{"formula": "Ru₂LaP₂", "sg": "I4/mmm, #139", "xc": "PBEsol", "DOS within ~0.2 eV of E_F [states/eV per atom]": 0.498, "Drude plasma energy ħω_p averaged over directions [eV]": 4.469, "bare in-plane plasma frequency ω_p,ab [eV]": 3.709, "free-carrier plasma energy in the c direction [eV]": 5.692, "(ρλ)_avg over directions [10⁻¹⁶ Ω m²]": 13.44, "ρ_0λ within the basal plane [10⁻¹⁶ Ω m²]": 19.76}
{"formula": "rock-salt SnAs", "case": "at 4.5 GPa", "xc": "r2SCAN", "DOS within ~0.2 eV of E_F [states/eV per atom]": 0.293, "mean Fermi velocity ⟨v_F⟩ [10⁵ m/s]": 15.59, "Drude plasma energy ħω_p averaged over directions [eV]": 9.114, "(ρλ)_avg over directions [10⁻¹⁶ Ω m²]": 9.275}